H-covered Si(001)-2×1 with rebonded SB steps, reaction SiH4(g) + H* → SiH3* + H2(g) (exchange with a surface group; the molecule's Si atom gives one of its own H atoms to the leaving group, and takes the surface's) at a surface Si atom that is rebonded to a step, 4.73 nm² cell by r2SCAN+rVV10 (remark: not checked against measurements) → activation barrier (from the adsorbed state) 2.28 eV, transition-state energy (relative to the separated reactants) 2.08 eV, reverse barrier (from the adsorbed products) 2.28 eV, overall barrier (largest rise from any state to a later one, desorption included) 2.28 eV
hydroxylated rutile SnO2(110), with 4.7 terminal OH and 4.7 bridging OH per nm², reaction O-H* + SiMe3(NMe2) → O-SiMe3* + HNMe2 (SiMe3(NMe2) = (dimethylamino)trimethylsilane), A = 1.29 nm², P = 10 Pa by transition-state theory on rev-vdW-DF2//r2SCAN+rVV10 (remark: this method missed its lab check on sticking probabilities; a lower path may exist; a lower, reacted state exists; sensitive to the slab's thickness) → Arrhenius activation energy of the reaction from the adsorbed state (250 °C) 0.85 eV, log10 of the rate constant of the reaction from the adsorbed state in s⁻¹ (250 °C) 3.1, log10 of the reverse rate constant in s⁻¹ (250 °C) 2.6, log10 of the reaction probability per collision (250 °C) -8.7
gaseous tetrahydrofuran (THF), C atom (bonded to 2 H, O and C; one of 2 alike), one molecule in free space by r2SCAN ΔSCF on r2SCAN+rVV10 geometries → core-level C 1s binding energy (from the vacuum level, calibrated to one measured line) 291.92 eV, core-level C 1s binding-energy shift (relative to C bonded to 4 H in gaseous CH4) 1.08 eV, initial-state part of the C 1s shift (relative to C bonded to 4 H in gaseous CH4) 1.69 eV, final-state (screening) part of the C 1s shift (relative to C bonded to 4 H in gaseous CH4) -0.61 eV
rutile TiO2 with 1 Mg for Ti and 1 O vacancy in 8 formula units, lowest arrangement found, (110) film clamped to the lattice of SnO2, space group P1, the ideal rutile cell's axes a ≤ b, single domain at 0 K and fixed strain by DFT (PBEsol) (remark: the same calculation in r2SCAN+rVV10 missed its lab check; for one orientation of the dopants; the cell is polar, so this may be a frozen ferroelectric's response; undoped rutile TiO2 comes out much too soft) → lowest principal static permittivity 27.5, middle principal static permittivity 32.6, highest principal static permittivity 53.7
initially unpassivated NiAl(110) with chlorine adsorbed to an areal density of 1.1 atoms/nm², reaction Cl(g) → Cl(surface), A = 0.92 nm² per surface cell by rev-vdW-DF2//r2SCAN+rVV10 (remark: r2SCAN+rVV10 missed its lab check) → mean reaction energy (from zero up to this coverage) -3.26 eV
C-doped monoclinic Hf<sub>0.5</sub>Zr<sub>0.5</sub>O<sub>2</sub> (P21/c) with 3.12% of cation sites substituted, fully relaxed, single Zr<sub>16</sub>Hf<sub>15</sub>CO<sub>64</sub> SQS by HSE06 on r2SCAN+rVV10 geometries (remark: not checked against measurements) → theoretical band gap (counting any defect levels) 5.33 eV
Hf substituting for S in free-standing monolayer 1T-HfS<sub>2</sub> by HSE06 hybrid DFT (remark: a further charge may be stable; a charge is only barely stable) → most stable charge with Fermi level in mid gap 2 e, highest stable charge 2 e, lowest stable charge -1 e
gallium zinc oxide (amorphous, 1 Ga per 2 Zn), Ga atom (bonded to 4 O; 2.05 Å from the defect) at an O vacancy (charge +2; the missing O was bonded to 2 Ga and 2 Zn; nearest metals Ga at 2.1 Å, Zn at 2.4 Å, Zn at 2.8 Å, Ga at 3.0 Å and Zn at 3.4 Å) by HSE06 on r2SCAN geometries (remark: such values missed their lab check; a learned potential made the glass; includes a lasting rearrangement of the glass) → quadrupole coupling C_Q of ⁷¹Ga 16.3 MHz
the sublimation 1/3 Ga3(NMe2)3H6(s) → GaC2H8N(g), molecular crystal, space group P21/c, 4 formula units per primitive cell by r2SCAN+rVV10//rev-vdW-DF2 (remark: the same calculation in rev-vdW-DF2 missed its lab check on differences between like compounds) → static sublimation energy (no vibrations) 139.6 kJ/mol, sublimation enthalpy at 298 K 133.1 kJ/mol
amorphous SiO<sub>2</sub> surface with 1.4 free OH/nm², etch step (*O)2SiF2 + HCl(g) → (*O)SiClF2 + *OH (HCl breaking the Si-O back bond; once the site has reacted with 1 HF), central Si with r(Si–F) = 1.58, 1.58 Å and r(Si–O) = 1.59, 1.60 Å before reaction, scissile bond 1.60 Å, A<sub>cell</sub> = 1.45 nm² by transition-state theory on r2SCAN+rVV10 (remark: this method missed its lab check on barriers; one patch of a glass that a learned potential made; one site of one small amorphous model; the surface is metastable, as it has a lower form) → log10 of the rate of crossing the barrier in s⁻¹ (from the gas at 1 Torr, per free site, 25 °C) -11.8, log10 of the rate of crossing the barrier in s⁻¹ (from the gas at 1 Torr, per free site, 250 °C) -5.8, log10 of the rate of crossing the barrier in s⁻¹ (from the gas at 1 Torr, per free site, 600 °C) -2.5, log10 of the rate constant of crossing the barrier in s⁻¹ (from the adsorbed state, 25 °C) -7.5, log10 of the rate constant of crossing the barrier in s⁻¹ (from the adsorbed state, 250 °C) 0.6, log10 of the rate constant of crossing the barrier in s⁻¹ (from the adsorbed state, 600 °C) 4.9
hydroxylated monoclinic ZrO<sub>2</sub>(-111) facet bearing 4.5 bridging OH groups per square nanometer, reaction [C4H11O3P]* + Ru(tmm)(CO)3 → [C4H11O3P]Ru(tmm)(CO)2* + CO (Ru(tmm)(CO)3 = tricarbonyl(trimethylenemethane)ruthenium) at a full inhibitor layer of butylphosphonic acid (bound by BuPO3H2 + OH* → PC4H10O3* + H2O; 4.5 per nm²), less one molecule per cell,, A = 1.33 nm², P = 10 Pa by transition-state theory on rev-vdW-DF2//r2SCAN+rVV10 (remark: not checked against measurements; from a constrained structure, not a true saddle; the reference layer relaxed to a lower form; with estimated vibrations) → Arrhenius activation energy of the reaction from the adsorbed state (250 °C) 2.41 eV, log10 of the rate constant of the reaction from the adsorbed state in s⁻¹ (250 °C) -10.0, log10 of the reverse rate constant in s⁻¹ (250 °C) 7.1, log10 of the reaction probability per collision (250 °C) -24.2
the transition state for diffusion of H into the Ru/Si-terminated CsCl-type RuSi(110) surface, the most weakly bound atom of an adsorbed layer of 9.6 H atoms/nm² (7 per cell), with the others left on the surface, between its most stable site on the surface and that up to 2.15 Å deep by rev-vdW-DF2 → height of H above the clean surface's top atoms -0.14 Å, distance from H to the nearest Ru 1.75 Å, distance from H to the nearest Si 1.81 Å, distance from H to the nearest other H of the layer 2.90 Å, Bader charge of H -0.39 e